Task: estimate the r2SCAN+rVV10 result for Ba2PdCuBi2 [P-6m2, No. 187] (remark: metallic, and in good metals electrons carry most of the heat).
Answer: bulk/shear modulus ratio 2.03, longitudinal sound velocity v_L 3.23 km/s, shear wave velocity 1.76 km/s, mean sound speed 1.96 km/s, T_D 186 K and minimum lattice thermal conductivity 0.38 W/mK

Q: What does r2SCAN give for Hf2ZrPt [P4/mmm]?
A: The free-carrier plasma frequency is 4.15 eV, the v_F,rms is 4.04 ×10⁵ m/s, the ρ_0 × λ is 12.4 ×10⁻¹⁶ Ω m², the smallest intraband plasma frequency is 3.57 eV, the largest principal value of ω_p is 4.42 eV and the product of resistivity and electron mean free path along the most favourable axis is 11.0 ×10⁻¹⁶ Ω m².

Q: What does r2SCAN give for HfTaC [P3m1]?
A: The density of states at the Fermi level is 0.77 per eV per atom.

Task: estimate the r2SCAN result for Y2RuGe [Amm2].
Answer: partial DOS of Y 4d states at E_F per eV and Y atom 0.40, partial DOS of Ru 4d states at E_F per eV and Ru atom 0.45, partial DOS of Ge 4s states at E_F per eV and Ge atom 0.006 and partial DOS of Ge 4p states at E_F per eV and Ge atom 0.30

Task: estimate the r2SCAN result for Ni5Si3 [C2/c, No. 15].
Answer: density ρ 7.02 g cm⁻³

Q: What does r2SCAN give for K2ZnCr2O8·2H2O [C2/c]?
A: The C11 is 76.7 GPa, the C12 is 32.5 GPa, the C13 is 21.4 GPa, the C22 is 99.1 GPa, the C23 is 25.1 GPa and the C33 is 36.3 GPa.

Q: What does r2SCAN+rVV10 give for BaAlBrCl4 [C2/m, No. 12]?
A: The E_form is -2.2 eV atom⁻¹.

Task: estimate the r2SCAN result for Sc5Co2Pd [I4/mcm, No. 140].
Answer: average volume per atom 19 Å3/atom

Task: estimate the r2SCAN result for La2Pd3AgZn4 [P-4m2].
Answer: imaginary part of the interband dielectric function at 0.5 eV 91, imaginary part of the interband dielectric function at 0.75 eV 58, imaginary part of the interband dielectric function at 1 eV 39, imaginary part of the interband dielectric function at 1.25 eV 24, imaginary part of the interband dielectric function at 1.5 eV 15 and imaginary part of the interband dielectric function at 2 eV 11

Task: estimate the r2SCAN result for NbSn5 [Pmma, No. 51].
Answer: Nb–Sn nearest-neighbor distance 2.80 angstrom and d_NN(Sn–Sn) 2.99 angstrom

Task: estimate the r2SCAN result for SrCr2P2 [I4/mmm].
Answer: d ln M/d ln V 0.68 and bulk modulus −V(∂P/∂V) 64.1 GPa

Task: estimate the r2SCAN result for FrOsF6 [R-3, No. 148].
Answer: E_form -2.4 eV atom⁻¹

Q: What does r2SCAN+rVV10 give for Fr2Ni3S4 [Fmmm, No. 69]?
A: The E_form is -0.9 eV atom⁻¹.

Task: estimate the r2SCAN result for Y8Pd2Pt [C2/m, No. 12].
Answer: Y–Pd nearest-neighbor distance 2.80 angstrom and Y–Pt nearest-neighbor distance 2.97 angstrom

Task: estimate the r2SCAN+U result for CrTiO4 [P2/c, No. 13].
Answer: electron DOS mass m_de 3.4 m0, N_C (300 K) 1.6e+20 cm^-3, energy of the next same-spin conduction band above the lowest conduction band 0.03 eV, energy offset to the CBM of the other spin channel 1.73 eV, effective mass of holes 1.8 m0 and m*_DOS,h 2.3 m0

Q: What does r2SCAN give for LiAu2Zn2 [C2/m, No. 12]?
A: The Au 5d orbital occupancy per atom is 9.8, the normalized first moment of the occupied Au 5d projected density of states about E_F is -4.97 eV, the Zn 3d orbital occupancy per atom is 10 and the normalized first moment of the occupied Zn 3d projected density of states about E_F is -7.69 eV.